DFT results

With PBE, we obtain for Au3Li2H6 (space group No. 12) an average first-shell bond length around the H site of 1.704 angstrom.